First-principles data

When Si on O's site in Dy2O3 (space group Ia-3) is calculated with HSE06 (remark: an unsure finite-size correction; a charge may not be stable; the host's gap may be too narrow; 4f levels left out), the transition level above valence band (+6/+5) is 1.99 eV and the transition level below conduction band (+6/+5) is 3.48 eV.
When Ge at the In position (Ge_In) in InP is calculated with HSE06 + a hydrogenic model with r2SCAN's band mass (remark: this method missed its lab check), the transition level above valence band (+1/0) is 1.42 eV and the transition level below conduction band (+1/0) is 0.00 eV.